HSE06 run on wurtzite aluminum nitride, complex of Be incorporated on the Al sublattice and S incorporated on the N sublattice, charge +1, spin 1/2, about Cs symmetry, nucleus: N with 4 Al at 1.89 to 1.90 Å, 2.89 Å from the atom with the most spin, mean of 2 alike finished: isotropic ¹⁴N hyperfine coupling a = 3.70 MHz, axial ¹⁴N hyperfine coupling b (A∥ = a + 2b) = 2.60 MHz, quadrupole coupling eQVzz/h of ¹⁴N = 0.24 MHz, field-gradient asymmetry η = 0.36, net spin on the atom (in its Voronoi cell) = 0.045 electrons, net s spin on the atom (in its PAW sphere) = 0.002 electrons